First-principles data

compound  space group  theory  result
SeCl3AsF6  No. 14  r2SCAN+rVV10  E_above_hull 0.0 meV per atom; E_coh per atom 3.05 eV atom⁻¹; density 3.12 g/cm^3
Mg3Rh3Sb  R-3m  DFT (r2SCAN)  C11 221 GPa; C12 92.8 GPa; C13 72.7 GPa; C33 172 GPa; C44 48.5 GPa; C14 10.4 GPa
C12H10Cl2N4Zn  No. 15  r2SCAN+rVV10  electron effective mass m* 5.60 m0
C24H26O6S2  P-1  r2SCAN+rVV10  heat of formation -0.2 eV atom⁻¹